Computed values

We ran HSE06 on CuAu2TaTe4 in P-42m and found that its calculated energy gap is 1.5 eV. We ran r²SCAN+rVV10 on NiGeS in Pmn21 and found that its shear modulus G is 79 GPa and its modulus of elasticity is 197 GPa. We ran r²SCAN+rVV10 on the lutetium platinum oxide Lu2PtO2 in P-3m1 and found that its incompressibility is 143 GPa. When Mn2Ti3GeO12 in C2/m is calculated with r²SCAN+U, the crystallographic density D_x is 4.83 g/cc. When the Sc-Hf-Os-Ir compound ScHfOsIr in F-43m is calculated with r²SCAN, the ΔE_f is -0.9 eV per atom. We ran r²SCAN on the rubidium tantalum nitride RbTaN2 in I-42d and found that its V/N is 20 A^3/atom. When the magnesium ruthenium hydride Mg2RuH4 in Cmcm is calculated with HSE06, the calculated minimum vertical gap between the valence and conduction bands is 2.97 eV. When LiPo4Te3 in Pbam is calculated with r²SCAN+rVV10, the total magnetic moment per atom is 0.0 μB per atom. We ran r²SCAN on the Li-Ca-Pd compound LiCa2Pd3 in R-3m and found that its total magnetic moment per atom is 0.0 μB per atom. We ran r²SCAN on the yttrium titanium niobium nitride Y2TiNb3N8 in Cm and found that its ΔE_f is -1.5 eV per atom. We ran PBEsol, from the optical spectrum on LiNi2Al4 in R-3m (wavelength: 800, thickness: 10) and found that its free-carrier plasma frequency ω_p is 7.25 eV. When GeO2 (phase not stated) is measured, the formation enthalpy is -580 kJ/mol, or -2.004 eV/atom (298 K). When germanium oxide in I41/amd is calculated with r²SCAN, the ΔE_f is -1.7 eV per atom.